Simulation summary

rev-vdW-DF2 gives Si-terminated C54-TiSi2(111) with an adlayer of O atoms (1.36 nm² cell) a Φ at 0.7 adsorbates per nm² of 4.75 eV and a mean Bader partial charge summed over each adsorbate, at 0.7 adsorbates per square nanometer of -1.41 e.
RPBE on rescaled r2SCAN geometries predicts that an unsupported Ø 0.45 nm nanowire with [001] axial orientation, made of orthorhombic Ru2Si (No. 62) (9 atoms per repeat, as Ru6Si3) (remark: this method missed its lab check on elements' work functions; partly reconstructed from the ideal cut) has a workfunction ϕ of 4.24 eV.